transition-state theory on r2SCAN+rVV10 predicts that the etch step (*O)2SiF2 + H2O(g) + H2O(g) → (*O)SiF2(OH) + *OH + H2O(g) (H2O breaking the Si-O back bond, with a second H2O as the proton's relay; once the site has reacted with 1 HF) on amorphous SiO$_{2}$ surface with a coverage of 4.1 OH/nm² (reacting Si: initial d(Si-F) = 1.57, 1.58 Å, d(Si-O) = 1.60, 1.61 Å, 1.61 Å bond broken, 1.45 nm² supercell) (remark: this method missed its lab check on barriers; one patch of a glass that a learned potential made; one site of one small amorphous model; the surface is metastable, as it has a lower form) has a log10 of the rate constant in s⁻¹ for passage from the adsorbed state through the TS at 25 °C of -2.1, a log10 of the rate constant in s⁻¹ for passage from the adsorbed state through the TS at 250 °C of 3.2 and a log10 of the rate constant in s⁻¹ for passage from the adsorbed state through the TS at 600 °C of 6.0.

transition-state theory on rev-vdW-DF2//r2SCAN+rVV10 gives the reaction O-SiH2(NEt2)* + H2O → O-SiH2(OH)* + HNEt2 (co-reactant's ligand exchange; following O-H* + SiH2(NEt2)2 → O-SiH2(NEt2)* + HNEt2; the grafted Si is bonded to one O of the surface) on amorphous InGaZnO4 with 6.9 OH per nm² (1.16 nm² cell) (remark: r2SCAN+rVV10 missed its lab check on barriers; a lower path may exist; one patch of a glass that a learned potential made) a common logarithm of the rate constant in s⁻¹ for the adsorbed reactant to cross the barrier at 300 °C of 5.4 and a common logarithm of the rate constant in s⁻¹ for the adsorbed reactant to cross the barrier at 400 °C of 6.3.

transition-state theory on rev-vdW-DF2//r2SCAN+rVV10 gives the etch step (*N)2(*NH)Zr(NH2) + HF(g) → (*N)2(*NH)ZrF + NH3(g) (HF replacing NH2; Zr in place of the reacting Si atom; the site also has a dative bond to *NH) on (0001) surface of β-Si$_{3}$N$_{4}$ terminated by NH$_{2}$ (6.0 nm⁻²) and NH (6.0 nm⁻²) (periodic slab with a lateral area of 1.50 nm²) (remark: r2SCAN+rVV10 missed its lab check on barriers; a barrierless path may exist; a higher saddle may lie on the way; the products lie above the transition state; the saddle covers only a later part of the step; the saddle may be that of another motion) a log (base 10) of the forward rate constant in 1/s at 25 °C, with the barrier measured from the start of the path of 8.4, a log (base 10) of the forward rate constant in 1/s at 250 °C, with the barrier measured from the start of the path of 10.3 and a log (base 10) of the forward rate constant in 1/s at 600 °C, with the barrier measured from the start of the path of 11.3.

transition-state theory on rev-vdW-DF2//r2SCAN+rVV10 gives the reaction SiHCl(g) + H* → SiH2Cl* (insertion in a surface bond) at a surface Si atom at a step's edge on stepped H-covered Si(001)-(2×1) with SB steps of the nonrebonded type (4.73 nm² slab cell) (remark: not checked against measurements) a common logarithm of the rate constant in s⁻¹ for the adsorbed reactant to cross the barrier at 800 °C of 11.5 and a common logarithm of the rate constant in s⁻¹ for the adsorbed reactant to cross the barrier at 1000 °C of 11.7.

transition-state theory on HSE06-D3(BJ)//r2SCAN+rVV10 predicts that the reaction BH3(g) → BH2* + H* (dissociative adsorption; BH2 goes to the C atom and H to the Si atom) at an atom of a step's edge and a top atom bonded to it (bare Si and bare C) on otherwise hydrogen-terminated 4H-SiC(000$\bar{1}$) surface with steps one bilayer high (2.62 nm² slab cell) (remark: r2SCAN+rVV10 missed its lab check on barriers) has a common logarithm of the rate constant in s⁻¹ for the adsorbed reactant to cross the barrier at 1100 °C of 12.3, a common logarithm of the rate constant in s⁻¹ for the adsorbed reactant to cross the barrier at 1350 °C of 12.3 and a common logarithm of the rate constant in s⁻¹ for the adsorbed reactant to cross the barrier at 1600 °C of 12.4.

transition-state theory on rev-vdW-DF2//r2SCAN+rVV10 predicts that the reaction BH3(g) → BH2* + H* (dissociative adsorption; BH2 goes to the Sn atom and H to the Ge atom) at the two atoms of one dimer (bare Ge and bare Sn) on otherwise H-covered Ge(001)-2×1 (2.56 nm² cell) (remark: r2SCAN+rVV10 missed its lab check on barriers) has a common logarithm of the rate constant in s⁻¹ for the adsorbed reactant to cross the barrier at 300 °C of 10.6, a common logarithm of the rate constant in s⁻¹ for the adsorbed reactant to cross the barrier at 400 °C of 10.9 and a common logarithm of the rate constant in s⁻¹ for the adsorbed reactant to cross the barrier at 500 °C of 11.2.

transition-state theory on ωB97M-V//r2SCAN+rVV10 predicts that the reaction O-ZnEt* + N2O → O-Zn(OEt)* + N2 (oxidant's insertion; following O-H* + ZnEt2 → O-ZnEt* + C2H6; the grafted Zn is bonded to one O and one OH of the surface) on hexagonal wurtzite ZnO(0001) surface hydroxylated with 5.6 bridge-bonded OH per nm² (1.08 nm² slab cell) (remark: not checked against measurements; a structure isn't fully relaxed; the polar slab has an unscreened field) has a common logarithm of the rate constant in s⁻¹ for the adsorbed reactant to cross the barrier at 300 °C of -4.1 and a common logarithm of the rate constant in s⁻¹ for the adsorbed reactant to cross the barrier at 400 °C of -1.6.

transition-state theory on r2SCAN+rVV10 gives the reaction SiH2Cl2(g) → SiH2Cl* + Cl* (dissociative adsorption; SiH2Cl goes to the Ge atom and Cl to the Si atom) at the two atoms of one dimer (bare Si and bare Ge) on otherwise H-covered Si0.5Ge0.5(001)-2×1, strained to the lattice of Si (−2.0%) (2.36 nm² cell) (remark: this method missed its lab check on barriers; a barrierless path may exist; one random arrangement of the alloy) a common logarithm of the rate constant in s⁻¹ for the adsorbed reactant to cross the barrier at 800 °C of 11.0 and a common logarithm of the rate constant in s⁻¹ for the adsorbed reactant to cross the barrier at 1000 °C of 11.1.

transition-state theory on rev-vdW-DF2//r2SCAN+rVV10 predicts that the etch step *IrF2 + *F → IrF3(g) (the Ir is an adatom, and takes F from the terrace) on (111) surface of iridium carrying 1.0 F per nm² on the terrace (lateral cell area of 1.02 nm²) (remark: not checked against measurements; a higher saddle may lie on the way; the products lie above the transition state; the saddle may be that of another motion) has a log10 of the barrier-crossing rate constant in s⁻¹ at 25 °C of 9.8, a log10 of the barrier-crossing rate constant in s⁻¹ at 250 °C of 10.9 and a log10 of the barrier-crossing rate constant in s⁻¹ at 600 °C of 11.5.

transition-state theory on HSE06-D3(BJ)//r2SCAN+rVV10 gives the reaction Si2H5* → SiH* + SiH4(g) (elimination from an adsorbed fragment; the group's SiH3 leaves with one of its own H atoms) at two bonded surface atoms (Ge-Si2H5 and Ge-H) on Ge(110) surface with all other surface sites capped by H (1.36 nm² slab cell) (remark: not checked against measurements; the products lie above the transition state) a log₁₀ of the first-order rate constant for barrier crossing at 300 °C, in s⁻¹ of -2.0, a log₁₀ of the first-order rate constant for barrier crossing at 400 °C, in s⁻¹ of 0.3 and a log₁₀ of the first-order rate constant for barrier crossing at 500 °C, in s⁻¹ of 2.0.

transition-state theory on r2SCAN+rVV10 predicts that the reaction SiH3CH3(g) → SiH2CH3* + H* (dissociative adsorption) at the two atoms of one dimer (bare Si and bare Si) on clean Si(001)-2×1, with one Sn atom in the nearest like top site that isn't bonded to the site (2.36 nm² cell) (remark: this method missed its lab check on barriers) has a common logarithm of the rate constant in s⁻¹ for the adsorbed reactant to cross the barrier at 800 °C of 10.4 and a common logarithm of the rate constant in s⁻¹ for the adsorbed reactant to cross the barrier at 1000 °C of 10.7.

transition-state theory on ωB97M-V//r2SCAN+rVV10 gives the reaction O-HfCl3* + H2O → O-HfCl2(OH)* + HCl (co-reactant's ligand exchange; following O-H* + HfCl4 → O-HfCl3* + HCl; the grafted Hf is bonded to one O and one OH of the surface) on amorphous HfO2 with 6.7 OH per nm² (1.19 nm² cell) (remark: r2SCAN+rVV10 missed its lab check on barriers; one patch of a glass that a learned potential made; the barrier may be largely the molecule's release from another site; the products lie above the transition state) a common logarithm of the rate constant in s⁻¹ for the adsorbed reactant to cross the barrier at 400 °C of 4.9.

transition-state theory on rev-vdW-DF2//r2SCAN+rVV10 predicts that the reaction NH2* + H* → NH3(g) (recombinative desorption) at two neighbouring top atoms (Ga-NH2 and Ga-H) on H-terminated In$_{0.25}$Ga$_{0.75}$N(0001) apart from the reaction site (H on 3 of every 4 surface atoms, 1.11 nm² slab cell) (remark: r2SCAN+rVV10 missed its lab check on barriers; one random arrangement of the alloy; the products lie above the transition state) has a log₁₀ of the first-order rate constant for barrier crossing at 700 °C, in s⁻¹ of 7.1, a log₁₀ of the first-order rate constant for barrier crossing at 900 °C, in s⁻¹ of 8.2 and a log₁₀ of the first-order rate constant for barrier crossing at 1100 °C, in s⁻¹ of 8.9.

transition-state theory on HSE06-D3(BJ)//r2SCAN+rVV10 gives the reaction Al (adatom) + Si (top layer) → Al (top layer) + Si (adatom) (an adatom's exchange into the top layer) on clean Si(001)-(2×1) surface, ε$_{xx}$ = ε$_{yy}$ = +3.0% (2.51 nm² slab cell) (remark: not checked against measurements; a bare dimer is flat rather than buckled in some state; its electronic state is in doubt; on this stretched face a flat dimer may be lower) a log₁₀ of the first-order rate constant for barrier crossing at 400 °C, in s⁻¹ of 6.9, a log₁₀ of the first-order rate constant for barrier crossing at 600 °C, in s⁻¹ of 8.3, a log₁₀ of the first-order rate constant for barrier crossing at 800 °C, in s⁻¹ of 9.2 and a log₁₀ of the first-order rate constant for barrier crossing at 1000 °C, in s⁻¹ of 9.8.

transition-state theory on r2SCAN+rVV10 gives the reaction H* + H* → H2(g) (recombinative desorption) at two bonded surface atoms (Ga-H and N-H) on otherwise clean GaN(10$\bar{1}$0) surface (1.32 nm² slab cell) (remark: this method missed its lab check on barriers) a log₁₀ of the first-order rate constant for barrier crossing at 700 °C, in s⁻¹ of 1.2, a log₁₀ of the first-order rate constant for barrier crossing at 900 °C, in s⁻¹ of 3.3 and a log₁₀ of the first-order rate constant for barrier crossing at 1100 °C, in s⁻¹ of 4.8.

transition-state theory on HSE06-D3(BJ)//r2SCAN+rVV10 predicts that the reaction Al (adatom) + Si (top layer) → Al (top layer) + Si (adatom) (an adatom's exchange into the top layer) on clean Si$_{0.75}$Ge$_{0.25}$(001)-(2×1), coherently strained to the Si lattice constant (−1.0%) (2.36 nm² slab cell) (remark: not checked against measurements; one random arrangement of the alloy) has a log₁₀ of the first-order rate constant for barrier crossing at 400 °C, in s⁻¹ of 3.5, a log₁₀ of the first-order rate constant for barrier crossing at 600 °C, in s⁻¹ of 5.6, a log₁₀ of the first-order rate constant for barrier crossing at 800 °C, in s⁻¹ of 7.0 and a log₁₀ of the first-order rate constant for barrier crossing at 1000 °C, in s⁻¹ of 7.9.

transition-state theory on rev-vdW-DF2//r2SCAN+rVV10 gives the reaction O-H* + MoO2Cl2 → O-MoO2Cl* + HCl (first ligand exchange) on hydroxylated MgO(111) with 13.1 bridging OH per nm² (0.91 nm² slab cell) (remark: r2SCAN+rVV10 missed its lab check on barriers) a common logarithm of the rate constant in s⁻¹ for the adsorbed reactant to cross the barrier at 100 °C of 10.4, a common logarithm of the rate constant in s⁻¹ for the adsorbed reactant to cross the barrier at 200 °C of 10.9, a common logarithm of the rate constant in s⁻¹ for the adsorbed reactant to cross the barrier at 300 °C of 11.1 and a common logarithm of the rate constant in s⁻¹ for the adsorbed reactant to cross the barrier at 400 °C of 11.3.